Relaxed structures from a DFT study of Si on Ga's site near the interface of Si3N4 on the polar faces of GaN

They can include metastable forms and reference structures, such as a clean host or a free molecule. Learned potentials proposed many of the starting structures, and made any amorphous part.

A periodic cell (Ga149H42N292Si101, charge -1), relaxed in HSE06:
584
Lattice="11.0371 11.4701 0 -11.9201 11.4701 0 -0.2932 -0.2245 23.9293" pbc="T T T"
H 7.27 10.299 0.023
H -4.286 10.412 0.035
N -1.781 12.709 0.447
N 9.691 12.69 0.405
N 0.028 6.626 0.526
N -0.399 18.097 0.544
N -2.333 4.417 0.665
N -2.705 15.884 0.687
N -5.638 16.601 0.722
N 0.642 3.535 0.79
N 2.175 8.796 0.848
N -0.949 9.639 0.796
N -7.195 11.114 0.782
N 4.296 11.079 0.775
N 6.546 13.439 0.815
N -8.527 14.109 0.751
N 3.395 14.176 0.836
N 0.331 15.025 0.834
N 5.677 16.462 0.756
N -1.384 21.098 0.795
N -3.18 7.384 0.931
N -6.213 8.097 0.902
N 5.281 8.088 0.917
N -10.289 11.839 0.853
N 1.242 11.88 0.865
N -5.038 13.583 0.946
N 2.623 17.242 0.888
N -3.564 18.884 0.949
N 1.733 20.318 0.852
N 3.097 5.666 0.987
N 7.423 10.412 1.012
N -4.097 10.475 1.024
Ga 8.305 13.973 1.219
Ga 0.424 1.71 1.303
Ga -1.338 7.833 1.346
Ga -2.26 10.983 1.324
Ga 9.243 10.984 1.305
Ga -3.235 14.005 1.278
Ga -0.527 4.842 1.385
Ga -3.64 5.578 1.444
Ga 4.841 6.252 1.445
Ga 1.786 6.94 1.362
Ga 0.848 10.151 1.392
Ga 6.09 11.743 1.441
Ga -8.617 12.358 1.445
Ga -0.043 13.138 1.357
Ga 5.251 14.649 1.403
Ga -0.947 16.339 1.42
Ga 4.316 17.745 1.418
Ga 1.352 18.495 1.371
Ga -1.752 19.321 1.374
Ga 0.384 21.621 1.414
Ga 3.92 9.325 1.498
Ga -7.559 9.361 1.5
Ga -5.436 11.839 1.484
Ga 2.933 12.363 1.452
Ga 2.149 15.548 1.467
Ga -3.987 17.092 1.464
Ga 7.018 8.63 1.577
Ga -4.481 8.66 1.55
Ga -6.268 14.904 1.629
Si 3.351 4.107 1.657
N 0.384 1.742 3.316
N -2.665 2.508 3.253
N 2.68 3.989 3.329
N -0.491 4.835 3.319
N -1.353 7.842 3.311
N -2.243 10.936 3.307
N 9.242 10.947 3.296
N -0.06 13.206 3.339
N -3.075 13.974 3.296
N -0.927 16.304 3.345
N -1.781 19.325 3.334
N -3.59 5.552 3.37
N 4.873 6.342 3.425
N 1.722 7.067 3.35
N -7.552 9.37 3.421
N 3.926 9.367 3.419
N 0.832 10.109 3.368
N -5.366 11.671 3.438
N 6.105 11.668 3.399
N -8.416 12.428 3.408
N 3.049 12.417 3.404
N 5.223 14.736 3.367
N 2.144 15.47 3.411
N -3.997 17.041 3.396
N 4.389 17.792 3.389
N 1.269 18.56 3.361
N 0.394 21.59 3.388
N -4.46 8.617 3.459
N 7.033 8.628 3.482
N -6.131 14.73 3.611
Ga 0.863 3.517 3.896
Ga 6.591 13.471 3.94
Ga -1.356 1.252 3.971
Ga -2.243 4.268 3.96
Ga 3.078 5.813 3.983
Ga -0.031 6.59 4.003
Ga -3.113 7.334 4.005
Ga 2.141 8.847 4.017
Ga -0.934 9.64 3.975
Ga -4.009 10.426 4.015
Ga 7.482 10.444 4.008
Ga -10.216 11.933 3.976
Ga 1.26 11.911 3.982
Ga -1.795 12.702 4.001
Ga -4.827 13.442 4.034
Ga 3.475 14.203 4.026
Ga 0.379 14.975 4
Ga -2.683 15.741 3.999
Ga 5.678 16.503 4.015
Ga 2.6 17.276 3.981
Ga -0.471 18.071 4.028
Ga -3.537 18.821 4.034
Ga 1.7 20.332 4.032
Ga -1.371 21.129 3.988
Ga -6.232 8.089 4.057
Ga 5.26 8.107 4.077
Ga -7.117 11.163 4.068
Ga 4.361 11.16 4.055
Ga -7.927 14.189 4.074
Ga -5.759 16.533 4.092
N -1.362 1.23 5.945
N 0.852 3.519 5.896
N -2.242 4.275 5.92
N 3.051 5.802 5.947
N -0.933 9.643 5.938
N 6.584 13.46 5.922
N -1.374 21.123 5.948
N -5.346 5.032 5.959
N -0.045 6.582 5.954
N -3.118 7.341 5.952
N -6.234 8.094 5.994
N 5.249 8.109 6.012
N -9.329 8.873 5.981
N 2.15 8.869 5.97
N -4.003 10.405 5.971
N 7.476 10.423 5.964
N -7.115 11.157 6.016
N 4.361 11.162 6.001
N -10.208 11.929 5.959
N 1.267 11.921 5.96
N -1.799 12.687 5.969
N -4.862 13.431 6.007
N -7.992 14.209 6.014
N 3.477 14.212 5.979
N 0.386 14.977 5.96
N -2.682 15.745 5.955
N -5.769 16.528 6.027
N 2.598 17.273 5.95
N -0.488 18.052 5.976
N -3.552 18.824 5.977
Ga 0.407 1.746 6.592
Ga -2.696 2.494 6.57
Ga 2.599 4.022 6.597
Ga -0.468 4.779 6.559
Ga -3.573 5.549 6.554
Ga -6.677 6.298 6.597
Ga 4.806 6.312 6.619
Ga 1.732 7.079 6.587
Ga -1.358 7.871 6.594
Ga -4.455 8.618 6.578
Ga 7.028 8.635 6.587
Ga -7.565 9.369 6.618
Ga 3.91 9.376 6.616
Ga 0.826 10.145 6.616
Ga -10.65 10.157 6.619
Ga -2.244 10.906 6.616
Ga 9.238 10.923 6.609
Ga -5.338 11.663 6.626
Ga 6.137 11.684 6.594
Ga -8.455 12.431 6.633
Ga 3.022 12.434 6.619
Ga -0.037 13.196 6.627
Ga -3.118 13.959 6.618
Ga -6.206 14.713 6.596
Ga 5.251 14.713 6.584
Ga 2.154 15.493 6.599
Ga -0.918 16.258 6.601
Ga -3.999 17.034 6.595
Ga 1.29 18.554 6.599
Ga -1.793 19.355 6.612
N -2.707 2.497 8.528
N -0.469 4.786 8.522
N -3.584 5.562 8.495
N -6.676 6.286 8.547
N 1.731 7.086 8.532
N -1.356 7.899 8.547
N -4.468 8.622 8.525
N 7.013 8.631 8.532
N 5.239 14.706 8.539
N -4.015 17.039 8.529
N 1.29 18.557 8.543
N 0.406 1.733 8.579
N 2.593 4.02 8.558
N 4.801 6.293 8.564
N -7.572 9.353 8.559
N 3.904 9.358 8.556
N -10.647 10.15 8.594
N 0.83 10.145 8.59
N -2.249 10.905 8.58
N 9.23 10.912 8.572
N -5.357 11.655 8.587
N 6.12 11.666 8.56
N -8.458 12.434 8.588
N 3.019 12.436 8.577
N -0.035 13.195 8.603
N -3.135 13.967 8.568
N -6.232 14.707 8.557
N 2.151 15.488 8.56
N -0.909 16.26 8.555
N -1.794 19.377 8.563
Ga -2.255 4.299 9.114
Ga -0.041 6.594 9.129
Ga -3.13 7.35 9.117
Ga -6.231 8.078 9.143
Ga 5.248 8.086 9.147
Ga -2.694 15.771 9.146
Ga -0.48 18.071 9.146
Ga -3.568 18.83 9.134
Ga -1.374 1.233 9.182
Ga 0.848 3.515 9.231
Ga -5.336 5.015 9.152
Ga 3.025 5.8 9.202
Ga -9.332 8.859 9.223
Ga 2.146 8.856 9.22
Ga -4.02 10.39 9.199
Ga 7.459 10.402 9.19
Ga -7.147 11.136 9.187
Ga 4.334 11.142 9.176
Ga -1.813 12.692 9.206
Ga -4.91 13.446 9.195
Ga 6.566 13.45 9.181
Ga -8.005 14.221 9.214
Ga 3.471 14.22 9.213
Ga 0.409 14.982 9.244
Ga -5.775 16.488 9.161
Ga 2.587 17.269 9.201
Ga -0.918 9.673 9.283
Ga -10.201 11.916 9.276
Ga 1.281 11.908 9.281
Ga -1.359 21.153 9.285
N -2.269 4.338 11.041
N -3.127 7.374 11.034
N -3.566 18.848 11.048
N -1.404 1.243 11.126
N -5.327 4.98 11.105
N 3.012 5.802 11.147
N -0.053 6.63 11.052
N -6.225 8.041 11.081
N 5.255 8.046 11.084
N -7.19 11.086 11.122
N 4.29 11.089 11.113
N -1.843 12.706 11.147
N -2.708 15.807 11.069
N -5.767 16.452 11.114
N 2.573 17.271 11.148
N -0.493 18.102 11.067
N 0.838 3.527 11.23
N -9.326 8.83 11.182
N 2.153 8.829 11.179
N -4.039 10.387 11.17
N 7.439 10.394 11.161
N -4.916 13.428 11.166
N 6.56 13.43 11.152
N -8.014 14.226 11.172
N 3.465 14.225 11.171
N 0.398 14.995 11.241
N -0.915 9.736 11.319
N -10.194 11.897 11.259
N 1.288 11.892 11.262
N -1.357 21.212 11.321
Ga -0.509 4.864 11.647
Ga -2.695 2.562 11.687
Ga -3.596 5.618 11.707
Ga -6.671 6.245 11.708
Ga 4.806 6.247 11.705
Ga -1.381 7.89 11.73
Ga -4.474 8.579 11.707
Ga 7.006 8.586 11.71
Ga 3.938 9.278 11.749
Ga -5.434 11.624 11.722
Ga 6.044 11.627 11.716
Ga -3.135 14.028 11.704
Ga -0.947 16.334 11.661
Ga -4.039 17.091 11.72
Ga -1.82 19.367 11.739
Ga 0.362 1.712 11.84
Ga 1.679 7.048 11.816
Ga -7.541 9.275 11.751
Ga -0.075 13.178 11.85
Ga -6.244 14.685 11.776
Ga 5.235 14.685 11.773
Ga 1.241 18.52 11.821
Ga 2.612 4.05 11.919
Ga -2.341 10.994 11.87
Ga 9.137 11.002 11.86
Ga -8.422 12.431 11.859
Ga 3.06 12.43 11.857
Ga 2.173 15.52 11.923
Ga -10.541 10.105 12.006
Ga 0.937 10.1 12.007
H 0.216 1.519 13.383
H -8.171 12.584 13.445
H 3.315 12.585 13.444
H -0.21 12.986 13.393
N -2.535 2.945 13.539
N 5.666 11.475 13.549
N -0.683 5.192 13.582
N -3.394 5.767 13.624
N -6.461 6.085 13.605
N 5.015 6.086 13.601
N -1.49 7.809 13.628
N -4.502 8.266 13.596
N 6.979 8.267 13.597
N -5.812 11.477 13.555
N -2.968 14.414 13.555
N -1.121 16.662 13.593
N -3.833 17.236 13.636
N -1.927 19.279 13.635
N 1.391 7.127 13.738
N -7.423 8.666 13.744
N 4.053 8.667 13.742
N 0.953 18.597 13.743
N 2.945 4.274 13.798
N 2.505 15.742 13.802
N -2.896 11.464 13.947
N 8.581 11.466 13.935
N -6.345 14.594 13.875
N 5.133 14.594 13.873
H -0.018 4.53 14.006
N -9.911 9.811 13.959
N 1.563 9.809 13.961
H -0.456 16 14.018
Si -2.325 4.565 14.07
Si -3.084 7.407 14.149
H -7.214 9.599 14.129
H 4.261 9.599 14.129
H -5.377 14.849 14.099
H 6.101 14.847 14.097
Si -2.762 16.035 14.081
Si -5.988 7.595 14.196
Si 5.49 7.595 14.192
Si -3.523 18.876 14.152
Si -0.227 6.829 14.263
Si -0.664 18.299 14.269
Si -7.373 16.107 14.359
Si 4.107 16.106 14.363
H 0.452 2.649 14.46
Si 2.377 8.33 14.481
H -2.159 10.97 14.498
H 9.321 10.974 14.485
H 0.01 14.116 14.466
Si 1.937 19.803 14.483
Si -4.521 11.178 14.629
Si 6.958 11.176 14.623
Si -6.315 12.802 14.586
Si 5.16 12.799 14.581
Si -3.081 13.181 14.719
Si 8.395 13.183 14.705
N 0.551 3.393 15.151
N 0.111 14.86 15.159
Si 2.172 3.907 15.269
Si -10.584 10.591 15.253
Si 0.893 10.588 15.257
N -4.661 12.842 15.291
N 6.816 12.841 15.283
Si 1.731 15.375 15.273
N -10.4 12.267 15.507
N 1.078 12.264 15.511
N -2.281 4.313 15.734
N -0.808 10.64 15.679
N -2.715 15.785 15.746
N -1.25 22.109 15.667
N -8.557 14.208 15.841
N 2.92 14.204 15.845
N -1.376 1.831 15.893
N -5.795 7.643 15.907
N 5.683 7.639 15.901
N -3.022 7.852 15.855
N -4.898 10.17 15.931
N 6.582 10.167 15.925
N -7.264 11.933 15.901
N 4.211 11.928 15.899
N -1.817 13.298 15.912
N -3.462 19.316 15.857
N -0.404 6.779 16.01
N -0.842 18.243 16.015
N -7.227 16.297 16.087
N 4.251 16.294 16.093
Si -0.869 3.454 16.164
N -8.683 8.035 16.17
N 2.798 8.031 16.169
Si -1.307 14.921 16.174
Si -0.103 0.795 16.275
H -2.443 5.098 16.349
Si -0.541 12.265 16.287
Si -8.9 12.646 16.276
Si 2.577 12.642 16.279
N 1.935 5.25 16.4
Si -4.452 8.583 16.442
Si 7.026 8.577 16.434
H -2.876 16.57 16.362
N 1.497 16.717 16.404
Si -1.686 7.575 16.896
Si -7.113 7.924 16.902
Si 4.369 7.919 16.901
N -10.202 10.018 16.892
N 1.281 10.015 16.894
Si -6.217 10.862 16.921
Si 5.262 10.857 16.915
Si -2.126 19.039 16.898
Si -7.396 14.807 16.984
Si 4.079 14.803 16.986
H -5.518 13.514 17.076
H 5.956 13.508 17.065
Si 3.432 5.39 17.2
Si 0.476 5.742 17.153
Si 2.991 16.857 17.207
Si 0.039 17.21 17.157
Si -0.37 10.188 17.3
Si -0.818 21.658 17.29
N -7.246 9.573 17.521
N 4.234 9.569 17.518
N -0.431 4.214 17.602
Si -8.98 9.156 17.599
Si 2.502 9.15 17.598
N -0.859 15.673 17.616
N -6.245 13.822 17.724
N 5.231 13.813 17.718
H -4.689 6.06 17.842
H -5.125 17.509 17.838
N -1.188 8.906 17.933
N -9.321 12.823 17.92
N 2.14 12.82 17.923
N -1.628 20.371 17.929
N -0.164 0.304 17.989
N -0.59 11.774 18.006
N -2.099 6.429 18.087
N 4.053 6.69 18.1
N 7.06 8.751 18.147
N -2.534 17.886 18.087
N 3.607 18.164 18.101
N 3.489 4.002 18.195
N -4.413 8.766 18.155
N -5.097 11.586 18.18
N 6.382 11.58 18.171
N 3.042 15.464 18.202
H -9.841 12.075 18.35
H 1.599 12.077 18.336
N 0.583 6.739 18.583
H 8.265 13.617 18.61
N 0.145 18.205 18.588
H -3.191 13.598 18.677
Si -3.571 5.996 18.797
Si -4.007 17.446 18.794
Si 7.34 10.343 18.87
Si -4.13 10.358 18.882
Si -9.257 14.202 18.931
Si 2.222 14.19 18.941
Si -1.446 3.884 19.036
Si -1.876 15.35 19.049
N -1.866 2.202 19.064
N -2.279 13.667 19.117
Si -6.044 12.742 19.159
Si 5.441 12.738 19.154
N -3.151 4.427 19.329
N -9.389 8.838 19.328
N 2.097 8.834 19.328
N -3.587 15.877 19.326
Si -0.932 6.508 19.374
Si -1.564 12.145 19.423
Si 9.878 12.149 19.388
Si -1.369 17.972 19.375
N -2.516 10.667 19.488
N 8.949 10.656 19.468
Si -1.389 9.291 19.632
Si -1.833 20.758 19.628
Si -5 8.126 19.723
Si 6.481 8.105 19.714
Si 4.258 6.252 19.824
Si 3.817 17.744 19.825
N 1.257 3.029 19.9
Si 1.587 7.251 19.933
Si 1.144 18.73 19.936
N -6.976 11.408 19.952
N 4.522 11.39 19.952
N 0.85 14.493 19.968
N -0.58 4.97 20.063
N 3.366 13.748 20.117
N -8.14 13.775 20.139
N -1.008 16.437 20.076
N -4.003 6.861 20.248
N -6.514 16.343 20.179
N 4.959 16.368 20.171
N -4.437 18.313 20.242
N 2.545 5.845 20.261
N -1.606 7.771 20.313
N -6.607 7.925 20.27
N 4.876 7.905 20.268
N 6.614 9.734 20.307
N -4.864 9.756 20.319
N 2.105 17.325 20.266
N -2.044 19.234 20.309
Si -4.392 4.047 20.431
N -5.545 13.926 20.381
N 5.939 13.946 20.36
Si -4.832 15.496 20.431
N -9.818 11.784 20.461
N 1.685 11.78 20.5
Si 1.09 4.637 20.601
N -0.042 9.884 20.575
Si -9.788 10.062 20.564
Si 1.703 10.052 20.568
Si 0.668 16.121 20.611
N -0.495 21.349 20.583
Si -6.727 9.749 20.802
Si 4.763 9.721 20.797
Si -8.193 12.202 20.797
Si 3.318 12.188 20.8
Si -7.048 14.817 20.81
Si 4.438 14.827 20.757
Si 1.065 1.597 20.982
N -0.543 0.925 21.082
H -0.398 10.695 21.094
N -0.941 12.396 21.139
Si 0.678 13.062 21.052
H -0.853 22.174 21.08
Si -2.807 7.371 21.471
N 0.677 7.351 21.536
H 0.135 8.212 21.488
Si -3.244 18.832 21.466
N 0.237 18.826 21.544
H -0.309 19.685 21.495
N -8.367 9.892 21.661
N 3.122 9.876 21.663
Si -4.246 10.093 21.922
Si 7.238 10.079 21.904
N 7.888 11.736 22.114
N -3.569 11.753 22.137
N -4.154 4.319 22.162
N -4.553 15.755 22.158
N 0.738 4.816 22.304
N -3.304 8.744 22.32
N 8.178 8.732 22.309
H -4.389 12.342 22.306
N 0.322 16.292 22.321
N 1.58 2.293 22.442
N -1.96 6.027 22.356
N 5.51 10.128 22.394
N -5.98 10.165 22.397
H 7.081 12.282 22.43
N 4.056 15.095 22.412
N -2.382 17.495 22.364
Si -1.72 1.261 22.472
N -1.439 3.026 22.453
H 5.457 6.087 22.492
N -7.918 12.41 22.471
N 3.62 12.395 22.473
Si -2.129 12.726 22.513
N 1.225 13.76 22.536
N -1.802 14.496 22.521
N -7.426 15.087 22.467
H -6.044 6.119 22.561
Si -0.19 6.221 22.635
Si -0.616 17.7 22.648
Si -2.544 4.386 22.823
Si -2.954 15.861 22.837
Si -6.12 16.193 22.947
Si 5.317 16.197 22.935
Si 0.33 3.337 23.043
Si -7.461 10.848 22.96
Si 4.039 10.813 22.954
Si -8.629 13.869 23.025
Si 2.976 13.863 23.045
Si -0.068 14.813 23.042
H -1.307 9.401 23.706
H -1.723 20.858 23.705
H -6.472 7.925 23.814
H 5.039 7.903 23.829
H 1.936 8.585 23.757
H 1.488 20.108 23.761
H -3.517 7.314 23.85
H -3.913 18.808 23.868
